{"formula": "Bi3Mg4Cs", "sg": "P4/mmm, no. 123", "xc": "LAK", "average electron effective mass [m_e]": 0.07}
{"formula": "C16H22O8", "sg": "P-1, no. 2", "case": "at 1 GPa", "xc": "rVV10", "average electron effective mass [m_e]": 7.39}
{"formula": "CdP2", "sg": "Pna2_1, no. 33", "case": "+2% biaxial strain in the (100) plane, other dimensions held", "xc": "GGA-PBEsol", "average electron effective mass [m_e]": 0.54}
{"formula": "Zn2Cd3Se3Te2", "sg": "Cm, no. 8", "case": "-2.25% uniaxial strain along [100]", "xc": "vdW-DF-cx", "average electron effective mass [m_e]": 0.07}
{"formula": "Mg2GaSbN4", "sg": "Pmn21", "xc": "r²SCAN", "average electron effective mass [m_e]": 0.19}
{"formula": "C5FeS5", "sg": "C2/c, no. 15", "case": "at 2 GPa", "xc": "r²SCAN+rVV10", "remark": "doubtful: two programs disagree under rVV10", "average electron effective mass [m_e]": 3.69}
{"formula": "Al3Ga4P6As", "sg": "R3m, no. 160", "case": "-1% biaxial strain in the (10-10) plane", "xc": "r²SCAN", "average electron effective mass [m_e]": 0.37}
{"formula": "MoNb2O8", "sg": "Cmm2, no. 35", "case": "at 2.5 GPa", "xc": "HSE", "average electron effective mass [m_e]": 1.38}
{"formula": "C16H12N8Se2", "sg": "P-1, no. 2", "case": "at 1.5 GPa", "xc": "r²SCAN+D3(BJ)", "remark": "doubtful", "average electron effective mass [m_e]": 5.43}
{"formula": "AlIrZrMg", "sg": "F-43m, no. 216", "xc": "mTASK", "average electron effective mass [m_e]": 1.30}
{"formula": "AuCa2P", "sg": "R3m, no. 160", "xc": "r²SCAN", "average electron effective mass [m_e]": 0.48}
{"formula": "Mg2SrSb2O8", "sg": "R-3, no. 148", "case": "+2.25% biaxial strain in the (0001) plane, other dimensions held", "xc": "r²SCAN", "average electron effective mass [m_e]": 0.38}